Calculated properties

[r2SCAN] BaSrAuGe2Si (space group Fmmm): volume = 26.0 Å³/atom
[r²SCAN+rVV10] AgPb2IBr4 (space group C2/m): field gradient Vzz (Ag) = 2.52 ×10²¹ V/m², field gradient's asymmetry (Ag) = 0.80, field gradient Vzz (Pb) = 13.6 ×10²¹ V/m², field gradient's asymmetry (Pb) = 0.03, field gradient Vzz (I) = -31.6 ×10²¹ V/m², field gradient's asymmetry (I) = 0.32
[r2SCAN] Zr2PtZn16 (space group R3m) (remark: metallic, and in good metals electrons carry most of the heat): bulk over shear modulus = 1.82, longitudinal sound speed = 4.91 km/s, transverse sound speed = 2.76 km/s, mean sound speed = 3.07 km/s, Debye temperature = 374 K, minimum lattice thermal conductivity = 0.97 W/(m K)
[r2SCAN] BaIrAgGe (space group P4/nmm): colour CIELAB (L*) = 72, colour CIELAB (a*) = 3, colour CIELAB (b*) = 10, colour CIELAB (C*) = 11
[r²SCAN+rVV10] C22H17N (space group C2): electron density of states mass = 4.4 m_e, effective density of conduction states at 300 K = 2.3e+20 per cm³, distance to the next conduction band = 0.32 eV, hole mass = 4.0 m_e, hole density of states mass = 6.7 m_e, effective density of valence states at 300 K = 4.4e+20 per cm³
[r²SCAN+rVV10] Cs2SnTe2Se (space group C2/m): gap slope with pressure = -81.8 meV/GPa, calculated gap slope with log volume = 0.86 eV, calculated least direct gap slope with log volume = 0.86 eV, hydrostatic bulk modulus = 10.5 GPa
[r2SCAN] rubidium dysprosium sulfate (space group Pnna): electrons per atom (filled shells, Rb 4p) = 6.0, band centre from the valence band top (filled shells, Rb 4p) = -7.68 eV, electrons per atom (filled shells, Dy 5d) = 1.1, band centre from the valence band top (filled shells, Dy 5d) = -3.83 eV, electrons per atom (filled shells, S 3p) = 1.2, band centre from the valence band top (filled shells, S 3p) = -5.99 eV
[r²SCAN+rVV10] C9H10AgNO2 (space group P21): shear modulus = 8.2 GPa, Young's modulus = 21.5 GPa, Poisson ratio = 0.31, density = 2.14 g/cm³, hydrostatic bulk modulus = 15.3 GPa, universal anisotropy index = 4.8
[r2SCAN] CsZnAcF6 (space group Imma): field gradient Vzz (Cs) = 7.00 ×10²¹ V/m², field gradient's asymmetry (Cs) = 0.27, quadrupole coupling size (Cs) = 0.581 MHz, highest NQR line (Cs) = 0.123 MHz, field gradient Vzz (Zn) = 5.99 ×10²¹ V/m², field gradient's asymmetry (Zn) = 0.05
[r2SCAN] YHfTiIr2 (space group I-4m2): unscreened plasma energy of free electrons = 3.04 eV, least unscreened plasma energy over polarisations = 2.99 eV, lowest plasmon = 13.92 eV, sunlight absorbed by an opaque piece = 48 %, daylight through a 10 nm film = 34 %, width of hyperbolic range = 0.00 eV
[r2SCAN] CaRhAg (space group Imma): width of hyperbolic range = 0.00 eV, mean interband ε2 from 800 to 2500 nm = 35
[r²SCAN+rVV10 shifted to the HSE06 gap] C2H10Ga2Ge4N2O12 (space group P-1): refractive index at long wavelengths = 1.67, electronic permittivity = 2.79, refractive index at 589 nm = 1.69, birefringence at long wavelengths = 0.019, birefringence at 589 nm = 0.020, Abbe number = 53
[r2SCAN] Zr5Ru (space group P4/mmm): permittivity at 633 nm (ε1) = 1.3, permittivity at 633 nm (ε2) = 21
[r²SCAN+rVV10] Ba2MgPt (space group R3m): mean Bader basin volume (Ba) = 47.3 Å³, mean Bader basin volume (Mg) = 14.4 Å³, mean Bader basin volume (Pt) = 47.2 Å³
[r²SCAN+U] CaMnSiO4 (space group Cmcm): gap slope with pressure = 10.5 meV/GPa, calculated gap slope with log volume = -1.25 eV, calculated least direct gap slope with log volume = -3.07 eV, log moment slope with log volume = 0.06, hydrostatic bulk modulus = 119 GPa
[r2SCAN] Mg5Au4Ga4 (space group I4/m): states at the Fermi level = 0.32 per eV per atom